Computed values

HfVSnS6 in Cm by rVV10 → formation energy per atom -1.0 eV atom⁻¹
hexagonal Ti-Au-Al compound TiAuAl in P-6m2, (11-20) surface, 10.9 Å slab by DFT (LDA) → density of states N(E) averaged over approximately E$_{F}$ ± 0.2 eV 1.123 states/eV per atom
Pt$_{2}$SSe$_{3}$, nanosheet by r2SCAN+SOC → ionization potential (IP) 6.0 eV
rhombohedral NdAlH$_{6}$ (neodymium aluminum hydride) in R-3m, (11-20) surface, 15.7 Å slab by PBEsol+SOC (remark: doubtful) → electron affinity (EA) 4.5 eV
K2NaInSb2 in Cmce, Pb substituting for In, 1 in 4 by TASK → largest local magnetic moment (spin contribution) 0.093 μB
MgSc3Pt2 in Pmc21, neutral Pt-on-Mg antisite, 24-atom cell, from the pure elements by MS-PBEl (remark: doubtful: it includes the strain energy of another functional's geometry) → defect formation enthalpy ΔH$_{f}$ -0.4 eV
hexagonal Zr$_{3}$NbC$_{2}$N$_{2}$ in P-6m2, W dopant on a Nb site (WNb), 1 in every 4 substituted by PBEsol+DMFT → largest screened d-shell local moment in the paramagnetic phase 0.056 μB, largest instantaneous d-electron local moment 1.655 μB
MgCd2Hg2Te5 in Imm2, (010) surface, 6.9 Å film by optB88-vdW → theoretical energy gap 1.3 eV
SnS2 in Fd-3m, Fe substituting for Sn, 25% Fe by DFT-r2SCAN → cell parameter a 10.25 Å, average of the 6 shortest interatomic distances from the doping site 2.339 Å, ΔV$_{atom}$/V$_{atom}$ -5.446 %
hexagonal Zr-Cu-Al compound ZrCuAl in P-6m2, neutral B interstitial ($\mathrm{B_{i}}$), 36-atom host supercell by SOGGA → density of states N(E) averaged over approximately E$_{F}$ ± 0.4 eV 0.570 states/eV per atom
B19 TiPd in Pmma, (100) surface, 11.3 Å film by DFT-r2SCAN → surface energy γ 1.9 J/m^2
RbLiSnBr3Cl3 in P1 by SCAN (remark: doubtful: it includes the strain energy of another functional's geometry) → energy of mixing ΔE$_{mix}$ (reference states: RbLiSnCl$_{6}$ and RbLiSnBr$_{6}$, both in space group P312) -0.428 meV atom⁻¹